Task: estimate the HSE06 (partly with r2SCAN force constants) + T-matrix and Boltzmann transport result for Sn on P's site in zinc-blende AlP (space group F-43m) (charge -1, no free-carrier scattering, 1e20 defects/cm³) (remark: the same calculation in r2SCAN missed its lab check on dopants that give free carriers; the defect's scattering is probably a little low).
Answer: average inverse relaxation time for phonon-defect scattering at 1 THz (force-constant change ΔK only) 0.045 ns⁻¹, average inverse relaxation time for phonon-defect scattering at 1.5 THz (force-constant change ΔK only) 0.26 ns⁻¹, average inverse relaxation time for phonon-defect scattering at 2 THz (force-constant change ΔK only) 1.1 ns⁻¹, average inverse relaxation time for phonon-defect scattering at 3 THz (force-constant change ΔK only) 17 ns⁻¹, average inverse relaxation time for phonon-defect scattering at 4 THz (force-constant change ΔK only) 93 ns⁻¹ and average inverse relaxation time for phonon-defect scattering at 6 THz (force-constant change ΔK only) 70 ns⁻¹

Task: estimate the r2SCAN + T-matrix and Boltzmann transport result for an As interstitial defect in β-SiC (charge state +1, 2 unpaired electrons, free-carrier scattering neglected, defect concentration 1 × 10²⁰ cm⁻³) (remark: this method missed its lab check on dopants that give free carriers; the defect's scattering is probably a little low; leaves out scattering by the defect's spin or reorientation).
Answer: average inverse relaxation time for phonon-defect scattering at 2 THz (force-constant change ΔK only) 0.97 ns⁻¹, average inverse relaxation time for phonon-defect scattering at 3 THz (force-constant change ΔK only) 7.6 ns⁻¹, average inverse relaxation time for phonon-defect scattering at 4 THz (force-constant change ΔK only) 66 ns⁻¹, average inverse relaxation time for phonon-defect scattering at 6 THz (force-constant change ΔK only) 180 ns⁻¹, average inverse relaxation time for phonon-defect scattering at 8 THz (force-constant change ΔK only) 190 ns⁻¹ and average inverse relaxation time for phonon-defect scattering at 12 THz (force-constant change ΔK only) 120 ns⁻¹

Q: What does HSE06 (partly with r2SCAN force constants) + T-matrix and Boltzmann transport give for a substitutional Na atom in C (space group Fd$\bar{3}$m) (charge q = 0, 2S = 3, n$_{def}$ = 1×10²⁰ cm⁻³) (remark: the same calculation in r2SCAN missed its lab check; leaves out scattering by the defect's spin or reorientation; from a small supercell, whose images affect the defect strongly; rough, as an atom is too loosely held to be harmonic)?
A: The average inverse relaxation time for phonon-defect scattering at 4 THz (force-constant change ΔK only) is 61 ns⁻¹, the average inverse relaxation time for phonon-defect scattering at 6 THz (force-constant change ΔK only) is 27 ns⁻¹, the average inverse relaxation time for phonon-defect scattering at 8 THz (force-constant change ΔK only) is 18 ns⁻¹, the average inverse relaxation time for phonon-defect scattering at 12 THz (force-constant change ΔK only) is 49 ns⁻¹, the average inverse relaxation time for phonon-defect scattering at 16 THz (force-constant change ΔK only) is 120 ns⁻¹ and the average inverse relaxation time for phonon-defect scattering at 24 THz (force-constant change ΔK only) is 120 ns⁻¹.

Q: What does HSE06 (partly with r2SCAN force constants) + T-matrix and Boltzmann transport give for interstitial Zn in diamond cubic Si (space group Fd-3m) (charge +1, 1 unpaired electron, no free-carrier scattering, 1e20 defects/cm³) (remark: the same calculation in r2SCAN missed its lab check on dopants that give free carriers; leaves out scattering by the defect's spin or reorientation)?
A: The average inverse relaxation time for phonon-defect scattering at 1 THz (force-constant change ΔK only) is 0.014 ns⁻¹, the average inverse relaxation time for phonon-defect scattering at 1.5 THz (force-constant change ΔK only) is 0.078 ns⁻¹, the average inverse relaxation time for phonon-defect scattering at 2 THz (force-constant change ΔK only) is 0.29 ns⁻¹, the average inverse relaxation time for phonon-defect scattering at 3 THz (force-constant change ΔK only) is 4.6 ns⁻¹, the average inverse relaxation time for phonon-defect scattering at 4 THz (force-constant change ΔK only) is 37 ns⁻¹ and the average inverse relaxation time for phonon-defect scattering at 6 THz (force-constant change ΔK only) is 29 ns⁻¹.

Q: What does HSE06 (partly with r2SCAN force constants) + T-matrix and Boltzmann transport give for Ga incorporated on the Si sublattice in β-Si$_{3}$N$_{4}$ (defect charge -1, concentration 1e20 cm⁻³, carrier-phonon scattering not included) (remark: the same calculation in r2SCAN missed its lab check on dopants that give free carriers; the defect's scattering is probably a little low; this method makes the pure crystal's conductivity far too high)?
A: The average inverse relaxation time for phonon-defect scattering at 2 THz (force-constant change ΔK only) is 0.17 ns⁻¹, the average inverse relaxation time for phonon-defect scattering at 3 THz (force-constant change ΔK only) is 2.4 ns⁻¹, the average inverse relaxation time for phonon-defect scattering at 4 THz (force-constant change ΔK only) is 3.8 ns⁻¹, the average inverse relaxation time for phonon-defect scattering at 6 THz (force-constant change ΔK only) is 28 ns⁻¹, the average inverse relaxation time for phonon-defect scattering at 8 THz (force-constant change ΔK only) is 87 ns⁻¹ and the average inverse relaxation time for phonon-defect scattering at 12 THz (force-constant change ΔK only) is 85 ns⁻¹.

Q: What does PBEsol (partly with r2SCAN force constants) + T-matrix and Boltzmann transport give for Ru incorporated on the Ge sublattice in zinc-blende Ge$_{0.5}$Si$_{0.5}$ (ordered model, charge q = 0, n$_{def}$ = 1×10²⁰ cm⁻³) (remark: the same calculation in r2SCAN missed its lab check; from a small supercell, whose images affect the defect strongly; the real, disordered material conducts heat much less well)?
A: The average inverse relaxation time for phonon-defect scattering at 0.5 THz (force-constant change ΔK only) is 0.0095 ns⁻¹, the average inverse relaxation time for phonon-defect scattering at 1 THz (force-constant change ΔK only) is 0.14 ns⁻¹, the average inverse relaxation time for phonon-defect scattering at 1.5 THz (force-constant change ΔK only) is 0.74 ns⁻¹, the average inverse relaxation time for phonon-defect scattering at 2 THz (force-constant change ΔK only) is 4.2 ns⁻¹, the average inverse relaxation time for phonon-defect scattering at 3 THz (force-constant change ΔK only) is 46 ns⁻¹ and the average inverse relaxation time for phonon-defect scattering at 4 THz (force-constant change ΔK only) is 44 ns⁻¹.

Q: What does r2SCAN + T-matrix and Boltzmann transport give for Br incorporated on the N sublattice in aluminum nitride AlN (defect charge +2, concentration 1e20 cm⁻³, carrier-phonon scattering not included) (remark: this method missed its lab check on dopants that give free carriers; the defect's scattering is probably a little low)?
A: The average inverse relaxation time for phonon-defect scattering at 2 THz (force-constant change ΔK only) is 0.18 ns⁻¹, the average inverse relaxation time for phonon-defect scattering at 3 THz (force-constant change ΔK only) is 1.2 ns⁻¹, the average inverse relaxation time for phonon-defect scattering at 4 THz (force-constant change ΔK only) is 5.0 ns⁻¹, the average inverse relaxation time for phonon-defect scattering at 6 THz (force-constant change ΔK only) is 140 ns⁻¹, the average inverse relaxation time for phonon-defect scattering at 8 THz (force-constant change ΔK only) is 140 ns⁻¹ and the average inverse relaxation time for phonon-defect scattering at 12 THz (force-constant change ΔK only) is 140 ns⁻¹.

Task: estimate the PBEsol (partly with r2SCAN force constants) + T-matrix and Boltzmann transport result for Mg incorporated on the In sublattice in zinc indium gallium oxide ZnInGaO$_{4}$ (space group R3m) (ordered structure, -1 charge state, defect concentration 1×10²⁰ cm⁻³, electron-phonon scattering neglected) (remark: the same calculation in r2SCAN missed its lab check on dopants that give free carriers; the defect's scattering is probably a little low; the real, disordered material conducts heat much less well).
Answer: average inverse relaxation time for phonon-defect scattering at 0.5 THz (force-constant change ΔK only) 0.0058 ns⁻¹, average inverse relaxation time for phonon-defect scattering at 1 THz (force-constant change ΔK only) 0.089 ns⁻¹, average inverse relaxation time for phonon-defect scattering at 1.5 THz (force-constant change ΔK only) 0.39 ns⁻¹, average inverse relaxation time for phonon-defect scattering at 2 THz (force-constant change ΔK only) 1.0 ns⁻¹, average inverse relaxation time for phonon-defect scattering at 3 THz (force-constant change ΔK only) 18 ns⁻¹ and average inverse relaxation time for phonon-defect scattering at 4 THz (force-constant change ΔK only) 23 ns⁻¹

Q: What does r2SCAN + T-matrix and Boltzmann transport give for Sn incorporated on the Mg sublattice in magnesium oxide MgO (defect charge +2, concentration 1e20 cm⁻³, carrier-phonon scattering not included) (remark: this method missed its lab check on dopants that give free carriers; the defect's scattering is probably a little low)?
A: The average inverse relaxation time for phonon-defect scattering at 2 THz (force-constant change ΔK only) is 0.057 ns⁻¹, the average inverse relaxation time for phonon-defect scattering at 3 THz (force-constant change ΔK only) is 0.38 ns⁻¹, the average inverse relaxation time for phonon-defect scattering at 4 THz (force-constant change ΔK only) is 1.2 ns⁻¹, the average inverse relaxation time for phonon-defect scattering at 6 THz (force-constant change ΔK only) is 6.5 ns⁻¹, the average inverse relaxation time for phonon-defect scattering at 8 THz (force-constant change ΔK only) is 56 ns⁻¹ and the average inverse relaxation time for phonon-defect scattering at 12 THz (force-constant change ΔK only) is 190 ns⁻¹.

Task: estimate the r2SCAN + T-matrix and Boltzmann transport result for a Mo interstitial defect in gallium arsenide GaAs (neutral, defect concentration 1 × 10²⁰ cm⁻³) (remark: this method missed its lab check).
Answer: average inverse relaxation time for phonon-defect scattering at 0.5 THz (force-constant change ΔK only) 0.034 ns⁻¹, average inverse relaxation time for phonon-defect scattering at 1 THz (force-constant change ΔK only) 0.77 ns⁻¹, average inverse relaxation time for phonon-defect scattering at 1.5 THz (force-constant change ΔK only) 14 ns⁻¹, average inverse relaxation time for phonon-defect scattering at 2 THz (force-constant change ΔK only) 120 ns⁻¹, average inverse relaxation time for phonon-defect scattering at 3 THz (force-constant change ΔK only) 99 ns⁻¹ and average inverse relaxation time for phonon-defect scattering at 4 THz (force-constant change ΔK only) 67 ns⁻¹

Q: What does r2SCAN + T-matrix and Boltzmann transport give for As on Ga's site in β-Ga2O3 (space group C2/m) (octahedral Ga site, charge +2, no free-carrier scattering, 1e20 defects/cm³) (remark: this method missed its lab check on dopants that give free carriers; the defect's scattering is probably a little low; the longest shear waves are probably too slow)?
A: The average inverse relaxation time for phonon-defect scattering at 1 THz (force-constant change ΔK only) is 0.12 ns⁻¹.

Task: estimate the HSE06 (partly with r2SCAN force constants) + T-matrix and Boltzmann transport result for Cl on P's site in zinc-blende GaP (space group F-43m) (charge +2, no free-carrier scattering, 1e20 defects/cm³) (remark: the same calculation in r2SCAN missed its lab check on dopants that give free carriers; the defect's scattering is probably a little low).
Answer: average inverse relaxation time for phonon-defect scattering at 0.5 THz (force-constant change ΔK only) 0.032 ns⁻¹, average inverse relaxation time for phonon-defect scattering at 1 THz (force-constant change ΔK only) 0.67 ns⁻¹, average inverse relaxation time for phonon-defect scattering at 1.5 THz (force-constant change ΔK only) 6.4 ns⁻¹, average inverse relaxation time for phonon-defect scattering at 2 THz (force-constant change ΔK only) 91 ns⁻¹ and average inverse relaxation time for phonon-defect scattering at 3 THz (force-constant change ΔK only) 41 ns⁻¹

Task: estimate the r2SCAN + T-matrix and Boltzmann transport result for Y on B's site in zinc-blende BP (space group F-43m) (neutral, Y relaxed off the site, 1e20 defects/cm³) (remark: this method missed its lab check).
Answer: average inverse relaxation time for phonon-defect scattering at 1.5 THz (force-constant change ΔK only) 0.24 ns⁻¹, average inverse relaxation time for phonon-defect scattering at 2 THz (force-constant change ΔK only) 0.82 ns⁻¹, average inverse relaxation time for phonon-defect scattering at 3 THz (force-constant change ΔK only) 9.8 ns⁻¹, average inverse relaxation time for phonon-defect scattering at 4 THz (force-constant change ΔK only) 99 ns⁻¹, average inverse relaxation time for phonon-defect scattering at 6 THz (force-constant change ΔK only) 130 ns⁻¹ and average inverse relaxation time for phonon-defect scattering at 8 THz (force-constant change ΔK only) 150 ns⁻¹

Task: estimate the r2SCAN + T-matrix and Boltzmann transport result for Co incorporated on the In sublattice in bixbyite In$_{2}$O$_{3}$ (In site with S$_{6}$ symmetry, neutral charge state, defect concentration 1 × 10²⁰ cm⁻³) (remark: this method missed its lab check).
Answer: average inverse relaxation time for phonon-defect scattering at 0.5 THz (force-constant change ΔK only) 0.0085 ns⁻¹, average inverse relaxation time for phonon-defect scattering at 1 THz (force-constant change ΔK only) 0.11 ns⁻¹, average inverse relaxation time for phonon-defect scattering at 1.5 THz (force-constant change ΔK only) 0.52 ns⁻¹, average inverse relaxation time for phonon-defect scattering at 2 THz (force-constant change ΔK only) 1.8 ns⁻¹, average inverse relaxation time for phonon-defect scattering at 3 THz (force-constant change ΔK only) 21 ns⁻¹ and average inverse relaxation time for phonon-defect scattering at 4 THz (force-constant change ΔK only) 32 ns⁻¹

Q: What does HSE06 (partly with r2SCAN force constants) + T-matrix and Boltzmann transport give for Cd incorporated on the Ga sublattice in gallium nitride GaN (defect charge -1, concentration 1e20 cm⁻³, carrier-phonon scattering not included) (remark: the same calculation in r2SCAN missed its lab check on dopants that give free carriers; the defect's scattering is probably a little low)?
A: The average inverse relaxation time for phonon-defect scattering at 1 THz (force-constant change ΔK only) is 0.038 ns⁻¹, the average inverse relaxation time for phonon-defect scattering at 1.5 THz (force-constant change ΔK only) is 0.20 ns⁻¹, the average inverse relaxation time for phonon-defect scattering at 2 THz (force-constant change ΔK only) is 0.72 ns⁻¹, the average inverse relaxation time for phonon-defect scattering at 3 THz (force-constant change ΔK only) is 7.9 ns⁻¹, the average inverse relaxation time for phonon-defect scattering at 4 THz (force-constant change ΔK only) is 80 ns⁻¹ and the average inverse relaxation time for phonon-defect scattering at 6 THz (force-constant change ΔK only) is 35 ns⁻¹.

Q: What does PBEsol (partly with r2SCAN force constants) + T-matrix and Boltzmann transport give for Ba on Al's site in alpha-Al2O3 (space group R-3c) (charge -1, Ba relaxed off the site, no free-carrier scattering, 1e20 defects/cm³) (remark: the same calculation in r2SCAN missed its lab check on dopants that give free carriers; the defect's scattering is probably a little low)?
A: The average inverse relaxation time for phonon-defect scattering at 2 THz (force-constant change ΔK only) is 0.90 ns⁻¹, the average inverse relaxation time for phonon-defect scattering at 3 THz (force-constant change ΔK only) is 4.4 ns⁻¹, the average inverse relaxation time for phonon-defect scattering at 4 THz (force-constant change ΔK only) is 14 ns⁻¹, the average inverse relaxation time for phonon-defect scattering at 6 THz (force-constant change ΔK only) is 140 ns⁻¹, the average inverse relaxation time for phonon-defect scattering at 8 THz (force-constant change ΔK only) is 190 ns⁻¹ and the average inverse relaxation time for phonon-defect scattering at 12 THz (force-constant change ΔK only) is 250 ns⁻¹.

Q: What does HSE06 (partly with r2SCAN force constants) + T-matrix and Boltzmann transport give for Ga incorporated on the B sublattice in cubic BAs (space group F$\bar{4}$3m) (neutral, defect concentration 1 × 10²⁰ cm⁻³) (remark: the same calculation in r2SCAN missed its lab check)?
A: The average inverse relaxation time for phonon-defect scattering at 1.5 THz (force-constant change ΔK only) is 0.083 ns⁻¹, the average inverse relaxation time for phonon-defect scattering at 2 THz (force-constant change ΔK only) is 0.28 ns⁻¹, the average inverse relaxation time for phonon-defect scattering at 3 THz (force-constant change ΔK only) is 2.1 ns⁻¹, the average inverse relaxation time for phonon-defect scattering at 4 THz (force-constant change ΔK only) is 23 ns⁻¹, the average inverse relaxation time for phonon-defect scattering at 6 THz (force-constant change ΔK only) is 50 ns⁻¹ and the average inverse relaxation time for phonon-defect scattering at 8 THz (force-constant change ΔK only) is 20 ns⁻¹.